Calculated properties

1. P-Ti3AlC: mBEEF density of states N(E) averaged over approximately EF ± 0.4 eV 0.644 states/eV per atom
2. Ti2TaFe (space group P4/mmm): hybrid DFT (HSE06) density of states N(E) averaged over approximately EF ± 0.4 eV 0.567 states/eV per atom
3. Sc3Cu2Zn3 intermetallic (space group P-62m, hexagonal): DFT (r2SCAN) density of states N(E) averaged over approximately EF ± 0.4 eV 0.741 states/eV per atom
4. Ta2Mo2S5Se3 (space group P3m1, trigonal), Sb_{Ta} defect (next to 3 S and 3 Se), site fraction 1/6: r2SCAN+rVV10 density of states N(E) averaged over approximately EF ± 0.4 eV 0.315 states/eV per atom
5. Yb2SnGe2 (space group P4/mbm), Si substituting for Ge, 1 in 12: DFT (PBEsol) (remark: doubtful: the average over energy may be far from the value at the Fermi level itself, and can even change the other way) density of states N(E) averaged over approximately EF ± 0.4 eV 4.077 states/eV per atom
6. strontium indium oxide Sr3InO (space group Pmma, orthorhombic), V_{In}⁰ defect, calculated in a cell of 30 atoms: hybrid DFT (HSE06) density of states N(E) averaged over approximately EF ± 0.4 eV 0.455 states/eV per atom
7. Hf3ZrFe4 (space group P4/mmm), Co substituting for Fe (next to 4 Hf and 4 Zr), 1 in 16: DFT (PBEsol) density of states N(E) averaged over approximately EF ± 0.4 eV 0.629 states/eV per atom, degree of spin polarisation around EF 12.66 %, largest atomic spin magnetic moment 0.649 Bohr magnetons
8. Hf4Zr2C3N3 (space group Pmm2, orthorhombic), V_{Hf}⁰ defect (site 3 of 4), calculated in a cell of 24 atoms: r2SCAN+SOC density of states N(E) averaged over approximately EF ± 0.4 eV 0.166 states/eV per atom
9. YAuIn intermetallic (space group P31m, trigonal), Au_{In}⁰ defect, calculated in a cell of 27 atoms: r2SCAN+SOC density of states N(E) averaged over approximately EF ± 0.4 eV 0.449 states/eV per atom
10. lanthanum titanium aluminum sulfide La3TiAlS7 (space group P63, hexagonal): hybrid DFT (HSE06) (remark: doubtful: the cell's symmetry or starting geometry may have kept it from a lower structure) density of states N(E) averaged over approximately EF ± 0.4 eV 0.043 states/eV per atom, degree of spin polarisation around EF 99.84 %
11. Sb6S2Se2Te5 (space group P-1), neutral Sb-on-Se antisite, 30-atom cell: HSE06+D3(BJ) density of states N(E) averaged over approximately EF ± 0.4 eV 0.251 states/eV per atom
12. Fe8Al (space group I4/mmm), neutral O interstitial, 27-atom cell: DFT (r2SCAN) density of states N(E) averaged over approximately EF ± 0.4 eV 0.634 states/eV per atom, degree of spin polarisation around EF -46.73 %, M_tot per cell 61.23 Bohr magnetons, largest atomic spin magnetic moment 2.795 Bohr magnetons
13. calcium scandium platinum silicide Ca2ScPt4Si3 (space group C222, orthorhombic): MS0 (remark: doubtful: the average over energy may be far from the value at the Fermi level itself, and can even change the other way) density of states N(E) averaged over approximately EF ± 0.4 eV 0.524 states/eV per atom
14. Ti2CdC MAX phase, V_{Cd}⁰ defect, calculated in a cell of 32 atoms: DFT (PBEsol) density of states N(E) averaged over approximately EF ± 0.4 eV 0.689 states/eV per atom
15. Ag7In intermetallic (space group Fm-3m, cubic), Zn_{In} defect, site fraction 1/4: DFT (r2SCAN) density of states N(E) averaged over approximately EF ± 0.4 eV 0.242 states/eV per atom
16. titanium copper antimonide TiCu2Sb (space group P4/mmm, tetragonal), Ti_{Sb}⁰ defect, calculated in a cell of 32 atoms: r2SCAN+D3(BJ)-ATM density of states N(E) averaged over approximately EF ± 0.4 eV 0.609 states/eV per atom
17. Pd6AgBi (space group P4/mmm), neutral Bi vacancy, 32-atom cell: DFT (PBEsol) density of states N(E) averaged over approximately EF ± 0.4 eV 0.910 states/eV per atom
18. palladium telluride Pd20Te7 (space group R-3, rhombohedral), Co_{Pd} defect (site 1 of 4), site fraction 1/20: DFT (PBEsol) density of states N(E) averaged over approximately EF ± 0.4 eV 0.518 states/eV per atom, degree of spin polarisation around EF -9.80 %, M_tot per cell 0.806 Bohr magnetons, largest atomic spin magnetic moment 0.753 Bohr magnetons
19. La2AgBi intermetallic (space group P4/mmm, tetragonal), Cd_{Ag} defect, site fraction 1/8: AM05 density of states N(E) averaged over approximately EF ± 0.4 eV 0.906 states/eV per atom
20. titanium tungsten nitride TiWN2 (space group P3m1, trigonal): v2-sregTM density of states N(E) averaged over approximately EF ± 0.4 eV 0.579 states/eV per atom
21. TiTaRu6 (space group P4/mmm), Pd substituting for Ru (next to 8 Ru and 4 Ti), 1 in 24: DFT-LDA density of states N(E) averaged over approximately EF ± 0.4 eV 1.148 states/eV per atom
22. strontium iridium germanide Sr2Ir5Ge4 (space group Fmmm, orthorhombic): DFT-LDA density of states N(E) averaged over approximately EF ± 0.4 eV 0.358 states/eV per atom
23. CdI2-type ZrTe2, Ti_{Zr} defect, 11.1% Ti substitution: HSE06+D3(BJ) density of states N(E) averaged over approximately EF ± 0.4 eV 0.189 states/eV per atom
24. strontium silver copper antimonide Sr2AgCu3Sb4 (space group P-4m2, tetragonal), V_{Sb}⁰ defect (site 1 of 3), calculated in a cell of 30 atoms: TM density of states N(E) averaged over approximately EF ± 0.4 eV 0.310 states/eV per atom
25. Ba3ZrRu2O9 (space group P63/mmc): LAK density of states N(E) averaged over approximately EF ± 0.4 eV 0.453 states/eV per atom
26. gold indium phosphide Au4InP10 (space group R3m, rhombohedral), V_{P}⁰ defect (site 3 of 4), calculated in a cell of 30 atoms: hybrid DFT (HSE06) density of states N(E) averaged over approximately EF ± 0.4 eV 0.198 states/eV per atom
27. tantalum germanide TaGe2 (space group P3212, trigonal): HSE03 density of states N(E) averaged over approximately EF ± 0.4 eV 0.281 states/eV per atom
28. MgZrRhZn intermetallic (space group F-43m, cubic), V_{Zn}⁰ defect, calculated in a cell of 32 atoms: DFT (PBEsol) density of states N(E) averaged over approximately EF ± 0.4 eV 0.704 states/eV per atom
29. Y3Ag3Ga8 intermetallic (space group C2/m, monoclinic), La_{Y} defect (17-fold site), site fraction 1/6: DFT (PBEsol) density of states N(E) averaged over approximately EF ± 0.4 eV 0.292 states/eV per atom
30. Pt4Cu3Al3 (space group P3m1): DFT (PBEsol) density of states N(E) averaged over approximately EF ± 0.4 eV 0.356 states/eV per atom
31. barium chromium sulfide BaCrS3 (space group P63/mmc, hexagonal), Yb_{Ba} defect, 25% Yb substitution: DFT (PBEsol) (remark: doubtful) density of states N(E) averaged over approximately EF ± 0.4 eV 1.094 states/eV per atom, degree of spin polarisation around EF 39.57 %, M_tot per cell 7.042 Bohr magnetons
32. Sc2Ag3 intermetallic (space group I4/mmm, tetragonal), V_{Sc}⁰ defect, calculated in a cell of 25 atoms: DFT (PBEsol) density of states N(E) averaged over approximately EF ± 0.4 eV 0.680 states/eV per atom